Within r2SCAN, Ca₂CuZn₃Ge₄ (calcium copper zinc germanide) (P-4m2) is found to have a computed bandgap energy of 0.00 eV.

Within r2SCAN+rVV10, Tl₂PbZrSe₄ (thallium lead zirconium selenide) (C2/c) is found to have a Vzz at the Tl nucleus of -5.31 ×10²¹ V/m², a thallium electric field gradient (EFG) asymmetry parameter of 0.89, a Vzz at the Pb nucleus of 2.98 ×10²¹ V/m², a lead electric field gradient (EFG) asymmetry parameter of 0.92, a Vzz at the Zr nucleus of 0.65 ×10²¹ V/m² and a zirconium electric field gradient (EFG) asymmetry parameter of 0.76.